DFT results

clean monoclinic HfO₂(001) surface, O atom (bonded to H and C, and to Hf of the surface; donating an H bond to O) of intact adsorbed HCOOH, areal coverage of 0.95 per square nanometer by PBEsol ΔSCF on r2SCAN+rVV10 geometries (remark: its lab check passed, but had no case like this; the surface is metastable, as it has a lower form; at best metastable, as a reacted form is lower; a bond of the surface opens) -> core-level O 1s binding energy (from the vacuum level of the adsorbate-free surface, calibrated to one measured line) 538.89 eV, core-level O 1s binding-energy shift (relative to the substrate's own line) 2.71 eV
(101) face of alpha-cristobalite SiO₂ carrying 4.9 hydroxyls per square nanometre as single silanols, O atom (in a molecule with no bond to the surface; bonded to H and C; accepting an H bond from O, donating an H bond to O; one of 2 alike) of intact adsorbed ethylene glycol, areal coverage of 0.61 per square nanometer by r2SCAN ΔSCF on r2SCAN+rVV10 geometries (remark: its lab check passed, but had no case like this) -> core-level O 1s binding energy (from the vacuum level of the adsorbate-free surface, calibrated to one measured line) 539.03 eV, core-level O 1s binding-energy shift (relative to the substrate's own line) 1.06 eV, initial-state part of the O 1s shift (relative to the substrate's own line) 0.56 eV, final-state (screening) part of the O 1s shift (relative to the substrate's own line) 0.50 eV
hydroxylated (0001)-oriented α-Al₂O₃ slab with 5.1 singly coordinated and 5.1 bridging OH groups per nm², surface O atom (bonded to Al, and to Si of the adsorbate; 0.1 Å below the adsorbate-free surface's top heavy atom) beside the adsorbed product of the step O-H* + SiH(NMe2)3 → O-SiH(NMe2)2* + HNMe2, areal coverage of 0.73 per square nanometer by PBEsol ΔSCF on r2SCAN+rVV10 geometries (remark: its lab check passed, but had no case like this; the product may have lower forms) -> core-level O 1s binding energy (from the vacuum level of the adsorbate-free surface, calibrated to one measured line) 536.54 eV, core-level O 1s binding-energy shift (relative to the substrate's own line) 0.03 eV
bare anatase-phase TiO₂ (101) substrate, O atom (in C9H21O3Ti; bonded to C and Ti, and to Ti of the surface; one of 2 alike) of the adsorbed product of the step Ti(OiPr)4 → Ti(OiPr)3* + OiPr*, areal coverage of 0.86 per square nanometer by HSE06 ΔSCF on r2SCAN+rVV10 geometries (remark: its lab check passed, but had no case like this; the product may have lower forms) -> core-level O 1s binding energy (from the vacuum level of the adsorbate-free surface, calibrated to one measured line) 537.08 eV, core-level O 1s binding-energy shift (relative to the substrate's own line) 1.44 eV